{"compound": "V₅B₂C", "space_group": "I4/mcm, tetragonal", "system": "neutral C-on-B antisite (C_B), 32-atom cell", "method": "HSE06", "density of states N(E) averaged over approximately E_F ± 0.4 eV [states/eV per atom]": 0.266}
{"compound": "C49 TiSi2", "space_group": "Cmcm", "system": "Mo substituting for Ti, 10% Mo", "method": "HISS", "density of states N(E) averaged over approximately E_F ± 0.4 eV [states/eV per atom]": 0.240}
{"compound": "Cr₃Ti₂Hf₂N₇", "space_group": "R3m, rhombohedral", "system": "C substitutional on N (CN) (site 6 of 7), 14.3% C", "method": "r²SCAN", "remark": "doubtful", "density of states N(E) averaged over approximately E_F ± 0.4 eV [states/eV per atom]": 0.260, "near-E_F spin polarization [%]": -35.43, "cell spin magnetic moment [μB]": 6.243, "largest atomic spin magnetic moment [μB]": 2.327}
{"compound": "Fe₄TaSc", "space_group": "F-43m, cubic", "system": "Hf substitutional on Ta (HfTa), 1 in 4", "method": "GGA-PBEsol", "density of states N(E) averaged over approximately E_F ± 0.4 eV [states/eV per atom]": 0.945, "near-E_F spin polarization [%]": -6.04, "largest atomic spin magnetic moment [μB]": 1.708}
{"compound": "AlGaMg₆", "space_group": "P4/mmm, tetragonal", "method": "HSE06", "remark": "doubtful", "density of states N(E) averaged over approximately E_F ± 0.4 eV [states/eV per atom]": 0.311}
{"compound": "Nb₅Ba₂O₉", "space_group": "P4/mmm, tetragonal", "method": "r²SCAN", "density of states N(E) averaged over approximately E_F ± 0.4 eV [states/eV per atom]": 0.168}
{"compound": "AlCuTi₂", "space_group": "P3m1, trigonal", "system": "Si substitutional on Al (SiAl) (next to 6 Al, 3 Cu and 3 Ti), 1 in 8", "method": "HSE06", "remark": "doubtful: the cell isn't fully relaxed", "density of states N(E) averaged over approximately E_F ± 0.4 eV [states/eV per atom]": 0.644}
{"compound": "NbCo4Ni", "space_group": "F-43m", "system": "Ta substituting for Nb, 1 in 4", "method": "mBEEF", "density of states N(E) averaged over approximately E_F ± 0.4 eV [states/eV per atom]": 0.942, "near-E_F spin polarization [%]": -53.76, "cell spin magnetic moment [μB]": 22.96, "largest atomic spin magnetic moment [μB]": 1.621}
{"compound": "In₂AgAuPd", "space_group": "P3m1, trigonal", "method": "HSE06", "density of states N(E) averaged over approximately E_F ± 0.4 eV [states/eV per atom]": 0.341}
{"compound": "AlAg", "space_group": "R-3m, rhombohedral", "method": "r²SCAN", "density of states N(E) averaged over approximately E_F ± 0.4 eV [states/eV per atom]": 0.256}
{"compound": "Ru2Ni3PtAl6", "space_group": "P4/mmm", "system": "Ge substituting for Al (site 1 of 3), 16.7% Ge", "method": "WC", "density of states N(E) averaged over approximately E_F ± 0.4 eV [states/eV per atom]": 0.432}
{"compound": "FeMnGe", "space_group": "P-62m, hexagonal", "method": "r²SCAN", "density of states N(E) averaged over approximately E_F ± 0.4 eV [states/eV per atom]": 0.578, "near-E_F spin polarization [%]": -59.72, "largest atomic spin magnetic moment [μB]": 3.294}
{"compound": "Cu₅CdAs₂S₆Se₂", "space_group": "P1, triclinic", "system": "middle pair", "method": "HSE06", "density of states N(E) averaged over approximately E_F ± 0.4 eV [states/eV per atom]": 0.191}
{"compound": "Ru₂CaSrGe₂", "space_group": "P4mm, tetragonal", "method": "LAK", "density of states N(E) averaged over approximately E_F ± 0.4 eV [states/eV per atom]": 0.383}
{"compound": "Sn₄TiPd₃La₂", "space_group": "C222, orthorhombic", "system": "In substitutional on Sn (InSn) (site 2 of 3), 1 in 12", "method": "r²SCAN", "density of states N(E) averaged over approximately E_F ± 0.4 eV [states/eV per atom]": 0.517}
{"compound": "TiTaCo2Al4", "space_group": "P4mm", "system": "neutral Co-on-Al antisite (next to 4 Co and 4 Ta), 32-atom cell", "method": "HSE06", "density of states N(E) averaged over approximately E_F ± 0.4 eV [states/eV per atom]": 0.365, "near-E_F spin polarization [%]": -4.99, "cell spin magnetic moment [μB]": 14.93, "largest atomic spin magnetic moment [μB]": 2.151}
{"compound": "Nb6Mo5Al", "space_group": "C2/m", "system": "neutral Mo vacancy (site 2 of 3), 24-atom cell", "method": "HSE06", "density of states N(E) averaged over approximately E_F ± 0.4 eV [states/eV per atom]": 0.564}
{"compound": "Ga₂FeRu₃", "space_group": "P4/mmm, tetragonal", "system": "Ni substitutional on Fe (NiFe), 1 in 4", "method": "r²SCAN", "density of states N(E) averaged over approximately E_F ± 0.4 eV [states/eV per atom]": 0.812, "near-E_F spin polarization [%]": 8.27, "cell spin magnetic moment [μB]": 3.939, "largest atomic spin magnetic moment [μB]": 3.047}
{"compound": "In₂AgSc₃", "space_group": "P4/mmm, tetragonal", "system": "neutral Sc vacancy defect (VSc) (12-fold site), 24-atom cell", "method": "r2SCAN-L", "density of states N(E) averaged over approximately E_F ± 0.4 eV [states/eV per atom]": 0.852}
{"compound": "NbO-type MoN", "method": "r2SCAN+rVV10", "density of states N(E) averaged over approximately E_F ± 0.4 eV [states/eV per atom]": 0.334}
{"compound": "Co₃N", "space_group": "P6₃22, hexagonal", "system": "O substitutional on N (ON), 1 in 6", "method": "r²SCAN", "density of states N(E) averaged over approximately E_F ± 0.4 eV [states/eV per atom]": 0.900, "near-E_F spin polarization [%]": -61.83, "cell spin magnetic moment [μB]": 27.82, "largest atomic spin magnetic moment [μB]": 2.014}
{"compound": "Pt7Cu2", "space_group": "P-31m", "method": "MS2", "density of states N(E) averaged over approximately E_F ± 0.4 eV [states/eV per atom]": 1.097}
{"compound": "In₇CuLa₂", "space_group": "P4mm, tetragonal", "method": "GGA-PBEsol", "density of states N(E) averaged over approximately E_F ± 0.4 eV [states/eV per atom]": 0.420}
{"compound": "Cu₂Ir₇La₃", "space_group": "C2/m, monoclinic", "system": "neutral Ir vacancy defect (VIr) (7-fold site), 36-atom cell", "method": "optPBE-vdW", "density of states N(E) averaged over approximately E_F ± 0.4 eV [states/eV per atom]": 0.674}
{"compound": "Ti8CN4", "space_group": "R-3m", "system": "neutral N vacancy (site 2 of 2), 26-atom cell", "method": "r²SCAN", "density of states N(E) averaged over approximately E_F ± 0.4 eV [states/eV per atom]": 0.588}
{"compound": "ZrTiSb2", "space_group": "P21", "method": "TM", "density of states N(E) averaged over approximately E_F ± 0.4 eV [states/eV per atom]": 0.556}
{"compound": "epsilon-Mn₄N", "method": "AM05", "density of states N(E) averaged over approximately E_F ± 0.4 eV [states/eV per atom]": 1.228, "near-E_F spin polarization [%]": 10.58, "largest atomic spin magnetic moment [μB]": 3.655, "measured": "ordered moment = 3.9 μB (for Mn, corner site, neutron diffraction)"}
{"compound": "Fe₃MnSe₄", "space_group": "P-42m, tetragonal", "system": "Au substitutional on Mn (AuMn), 1 in 4", "method": "LDA", "density of states N(E) averaged over approximately E_F ± 0.4 eV [states/eV per atom]": 0.957, "near-E_F spin polarization [%]": -28.24, "cell spin magnetic moment [μB]": 4.482, "largest atomic spin magnetic moment [μB]": 2.513}
{"compound": "TaHfB₄", "space_group": "P6/mmm, hexagonal", "system": "Zr substitutional on Hf (ZrHf), 1 in 4", "method": "AM05", "remark": "doubtful", "density of states N(E) averaged over approximately E_F ± 0.4 eV [states/eV per atom]": 0.238}
{"compound": "Ca₆Sc₂N₂BiSb₃", "space_group": "C2, monoclinic", "method": "optB88-vdW", "density of states N(E) averaged over approximately E_F ± 0.4 eV [states/eV per atom]": 0.080}
{"compound": "InFe₄Zr₃", "space_group": "C2/m, monoclinic", "method": "HSE06", "density of states N(E) averaged over approximately E_F ± 0.4 eV [states/eV per atom]": 0.382}
{"compound": "HfY₂P₃", "space_group": "I4/mmm, tetragonal", "method": "r²SCAN", "density of states N(E) averaged over approximately E_F ± 0.4 eV [states/eV per atom]": 0.256}